Task: estimate the r²SCAN result for a neutral O-site vacancy (site 6 of 7) in K2Cu3Ge5O14 (P-1, #2) (48-site supercell).
Answer: net spin moment of the cell 6 μB and largest spin moment on one atom 0.692 μB

Q: What does r²SCAN+rVV10 give for a Te atom occupying a vanadium lattice site in Zn3V2O8 (Cmce, #64) (site fraction 1/4)?
A: The net spin moment of the cell is 1 μB and the largest spin moment on one atom is 0.301 μB.

Task: estimate the r²SCAN+D3(BJ) result for a Mg atom occupying a Zr lattice site in monoclinic ZrO2 (site fraction 1/8).
Answer: net spin moment of the cell 2 μB and largest spin moment on one atom 0.650 μB

Q: What does HSE12 give for a Cd atom occupying an Ag lattice site in 2H-AgNiO2 (P6_3/mmc, #194) (site fraction 1/8)?
A: The net spin moment of the cell is 9 μB and the largest spin moment on one atom is 1.433 μB.

Task: estimate the LDA result for a Sn atom occupying an As lattice site (site 2 of 2) in ordered AlP0.5As0.5 (C222, #21) (site fraction 1/18) (remark: doubtful).
Answer: net spin moment of the cell 0.937 μB and largest spin moment on one atom 0.343 μB

Task: estimate the r²SCAN result for a neutral Sc-site vacancy (6-fold site) in Sc2ZnO4 (R3m, #160) (28-site supercell).
Answer: net spin moment of the cell 3 μB and largest spin moment on one atom 0.767 μB

Q: What does r²SCAN give for a Sn atom occupying a P lattice site in LiZnPO4 (I-4, #82) (site fraction 1/5)?
A: The net spin moment of the cell is 1 μB and the largest spin moment on one atom is 0.179 μB.

Task: estimate the LDA result for a neutral Sr-site vacancy in ordered Sr0.5Ca0.5S0.5Se0.5 (R3m, #160) (28-site supercell) (remark: doubtful: the moment doesn't fit the electron count, so bands are partly filled on this k-mesh).
Answer: net spin moment of the cell 1.326 μB and largest spin moment on one atom 0.141 μB

Task: estimate the GGA-PBEsol result for Ga substituting for Ni in Ba3NiO4 (R-3c) (1 in 4).
Answer: net spin moment of the cell 5 μB and largest spin moment on one atom 1.143 μB

Q: What does GGA-PBEsol give for a neutral Pd-site vacancy in MgPdCuO4 (Imma, #74) (28-site supercell) (remark: doubtful: the moment doesn't fit the electron count, so bands are partly filled on this k-mesh)?
A: The net spin moment of the cell is 6.934 μB and the largest spin moment on one atom is 0.766 μB.

Q: What does BLYP give for a Rh atom occupying an Ag lattice site in delafossite AgInO2 (R-3m, #166) (site fraction 1/7)?
A: The net spin moment of the cell is 2.074 μB and the largest spin moment on one atom is 1.521 μB.

Task: estimate the GGA-PBEsol result for a Cd atom occupying an Al lattice site in AlVO4 (F-43m, #216) (site fraction 1/8).
Answer: net spin moment of the cell 1 μB and largest spin moment on one atom 0.071 μB

Task: estimate the GGA-PBEsol result for As substituting for S (site 1 of 3) in HfSnS3Se (P-1) (1 in 12) (remark: doubtful: the moment doesn't fit the electron count, so bands are partly filled on this k-mesh).
Answer: net spin moment of the cell 0.696 μB and largest spin moment on one atom 0.349 μB

Task: estimate the rev-vdW-DF2 result for a Sb atom occupying a Hg lattice site in Li2HgBr4 (P-42m, #111) (site fraction 1/4).
Answer: net spin moment of the cell 0.997 μB and largest spin moment on one atom 0.284 μB

Task: estimate the GGA-PBEsol result for a neutral Se-site vacancy (site 5 of 5) in a sheet of VPt2SSe5 (27-site supercell) (remark: doubtful: the moment doesn't fit the electron count, so bands are partly filled on this k-mesh).
Answer: net spin moment of the cell 2.527 μB and largest spin moment on one atom 0.918 μB

Q: What does OFR2 give for a neutral Ti-on-V antisite in Ti2VO6 (P42/mnm) (36-atom cell)?
A: The net spin moment of the cell is 3 μB and the largest spin moment on one atom is 0.923 μB.

Task: estimate the r²SCAN+rVV10 result for a neutral Sc vacancy (site 2 of 2) in Sc3GaAl2N6 (P-3m1) (48-atom cell) (remark: doubtful: the moment doesn't fit the electron count, so bands are partly filled on this k-mesh).
Answer: net spin moment of the cell 2.33 μB and largest spin moment on one atom 0.213 μB

Q: What does GGA-PBEsol give for a neutral Li interstitial defect in YbCrO3 (Pnma, #62) (40-site supercell) (remark: 4f levels left out; 4f moments left out)?
A: The net spin moment of the cell is 23 μB and the largest spin moment on one atom is 2.656 μB.

Task: estimate the r²SCANh result for a neutral Ga vacancy (site 3 of 6) in InGa6P5As2 (R3m) (42-atom cell) (remark: doubtful).
Answer: net spin moment of the cell 0.500 μB and largest spin moment on one atom 0.070 μB

Task: estimate the r²SCAN result for a Ga atom occupying a Sn lattice site (site 1 of 2) in Ca2Sn3O8 (C2/m, #12) (site fraction 1/6).
Answer: net spin moment of the cell 1 μB and largest spin moment on one atom 0.182 μB

Q: What does r²SCAN+D3(BJ) give for a neutral Zn-site vacancy (site 1 of 2) in ordered Mg0.5Zn0.5O (P-42_1m, #113) (32-site supercell)?
A: The net spin moment of the cell is 0.000 μB and the largest spin moment on one atom is 0.457 μB.

Task: estimate the GGA-PBEsol result for a Cd atom occupying a Cu lattice site in CuF3 (P6_322, #182) (site fraction 1/6).
Answer: net spin moment of the cell 1 μB and largest spin moment on one atom 0.766 μB

Q: What does Hartree-Fock give for a Ta atom occupying a U lattice site in Cs2UBr6 (Fm-3m, #225) (site fraction 1/4)?
A: The net spin moment of the cell is 7 μB and the largest spin moment on one atom is 2.029 μB.

Q: What does LDA give for a Re atom occupying a Zn lattice site in wurtzite ZnS (P6_3mc, #186) (site fraction 1/24)?
A: The net spin moment of the cell is 0.942 μB and the largest spin moment on one atom is 0.469 μB.

Q: What does PBEsol+SOC give for a neutral Rb-site vacancy (10-fold site) in Rb5CoTeO2 (P4/mmm, #123) (36-site supercell)?
A: The net spin moment of the cell is 8.988 μB, the largest spin moment on one atom is 1.884 μB and the largest orbital moment on one atom, in size is 0.255 μB.

Task: estimate the HSE result for a neutral Cd-site vacancy (next to 1 S and 3 Se) in ordered CdS0.2Se0.8 (I-4, #82) (30-site supercell) (remark: doubtful).
Answer: net spin moment of the cell 1.997 μB

Q: What does r²SCAN+D3(BJ) give for a Na atom occupying a Sr lattice site in ordered Sr0.25Ca0.75O (Pm-3m, #221) (site fraction 1/4)?
A: The net spin moment of the cell is 1 μB and the largest spin moment on one atom is 0.112 μB.

Task: estimate the LDA result for Au substituting for Hg in AgHg2AlTe4 (I-42m) (1 in 8) (remark: doubtful).
Answer: net spin moment of the cell 0.019 μB and largest spin moment on one atom 0.003 μB

Task: estimate the LDA result for Ca3Mn6S2I16 (P1, #1) (distant pair).
Answer: net spin moment of the cell 28 μB and largest spin moment on one atom 4.421 μB

Task: estimate the SCAN+rVV10 result for a neutral As vacancy (site 2 of 4) in Ga2AlAs2Sb (Pm) (24-atom cell) (remark: doubtful: the moment doesn't fit the electron count, so bands are partly filled on this k-mesh).
Answer: net spin moment of the cell 0.629 μB and largest spin moment on one atom 0.047 μB

Task: estimate the GGA-PBEsol result for a Ti atom occupying an In lattice site (site 1 of 3) in ScIn3S6 (R3, #146) (site fraction 1/12) (remark: doubtful: the moment doesn't fit the electron count, so bands are partly filled on this k-mesh).
Answer: net spin moment of the cell 0.750 μB and largest spin moment on one atom 0.433 μB

Task: estimate the optPBE-vdW result for Sb substituting for Si in MgCu2SiS4 (Pmn21) (1 in 4).
Answer: net spin moment of the cell 0.986 μB and largest spin moment on one atom 0.122 μB